Computed values

[PBE] tin(II) iodide (SnI2), sheet, same cell size and shape as PbI2: calculated smallest direct gap = 2.405 eV
[PBEsol] HgBa2TeO6 (Fm-3m, #225): bulk modulus B = 119 GPa